DFT-PBEsol gives SnTiPb₂O₆ (space group P4/mmm, #123) a mh* (harmonic average over directions) of 0.501 m₀.

MS2 gives Rb2Y2S3O (space group Pm) (remark: doubtful) a mh* (harmonic average over directions) of 0.733 m₀.

DFT-PBE predicts that NbTaAl₂O₈ (space group Cm, #8) (-0.75% biaxial strain in the (001) plane) has a mh* (harmonic average over directions) of 2.886 m₀, an E_strain of 1.799 meV per atom and an average in-plane stress (σxx + σyy)/2 (tensile > 0) of -2.854 GPa.

DFT-r2SCAN predicts that PbSiCSe (space group R3m) (at 2 GPa) (remark: doubtful) has a mh* (harmonic average over directions) of 0.820 m₀.

PBE+D3(BJ) gives ordered Ge₀.₅Si₀.₅O₂ (space group C2, #5) (-0.75% biaxial strain in the (001) plane) (remark: doubtful) a mh* (harmonic average over directions) of 3.247 m₀.

revPBE+D3(BJ) gives ordered InSe₀.₅S₀.₅ (space group P-6m2, #187) a mh* (harmonic average over directions) of 0.181 m₀.

DFT-PBEsol predicts that LuKS₂ (space group R-3m, #166) has a mh* (harmonic average over directions) of 0.467 m₀.

DFT-PBE gives B1 NaCl a mh* (harmonic average over directions) of 1.367 m₀.

PBE+D3(BJ) gives KNa₂Se₃ (space group Amm2, #38) (remark: doubtful: the gap is so narrow that the bands may be inverted) a mh* (harmonic average over directions) of 1.157 m₀.

DFT-PBE predicts that ordered Ge₀.₃Si₀.₇ (space group R3m, #160) has a mh* (harmonic average over directions) of 0.171 m₀.

rev-vdW-DF2 predicts that Ge2SSe (space group P21/m) has a mh* (harmonic average over directions) of 0.469 m₀.

optB86b-vdW predicts that BaSrZr2O6 (space group Amm2) (+4.5% shear strain between [010] and [001]) (remark: doubtful) has a mh* (harmonic average over directions) of 1.701 m₀.

DFT (LDA) gives Al₃GaCdZnO₈ (space group R3m, #160) (+0.75% biaxial strain in the (0001) plane) (remark: doubtful) a mh* (harmonic average over directions) of 1.550 m₀.

GLLB-SC predicts that GeHf₂N₄ (space group Pm, #6) has a mh* (harmonic average over directions) of 2.325 m₀.

DFT-PBE gives Si₂GeO₆ (space group C2, #5) (remark: doubtful) a mh* (harmonic average over directions) of 3.562 m₀.

DFT (LDA) gives Ti₂PbSrO₆ (space group P4/mmm, #123) (-2% biaxial strain in the (001) plane) (remark: doubtful) a mh* (harmonic average over directions) of 0.767 m₀.

PBEsol+D3(BJ) gives InGa₂P₂As (space group Imm2, #44) a mh* (harmonic average over directions) of 0.138 m₀.

DFT-PBEsol predicts that LiCs₂SbBr₆ (space group Amm2, #38) has a mh* (harmonic average over directions) of 1.549 m₀.

r²SCAN+rVV10 predicts that Cr₂ZnS₄ (space group Fd-3m, #227) (on the lattice of CdCr2S4) has a mh* (harmonic average over directions) of 4.126 m₀ and a largest atomic spin magnetic moment of 2.844 μB.

DFT-PBE gives HfSiO4 (space group P-3m1) a mh* (harmonic average over directions) of 1.384 m₀.

GFN1-xTB (tight binding) predicts that ordered CuI₀.₂₅Cl₀.₇₅ (space group P-43m, #215) (-3% biaxial strain in the (111) plane) has a mh* (harmonic average over directions) of 1.841 m₀, an E_strain of 10.24 meV per atom and an average in-plane stress (σxx + σyy)/2 (tensile > 0) of -2.345 GPa.

DFT-PBEsol gives GeSi5C6 (space group P3m1) (+3% uniaxial strain along [11-20], other dimensions held) a mh* (harmonic average over directions) of 0.580 m₀, an E_strain of 13.20 meV per atom and a stress along the uniaxial loading direction (positive for tension) of 13.23 GPa.

rev-vdW-DF2 predicts that SnPbNF (space group Amm2, #38) has a mh* (harmonic average over directions) of 0.716 m₀.

mBJ gives matlockite-type BaFI (space group P4/nmm, #129) (+1.6% uniaxial strain along [100], other dimensions held) (remark: doubtful) a mh* (harmonic average over directions) of 1.216 m₀.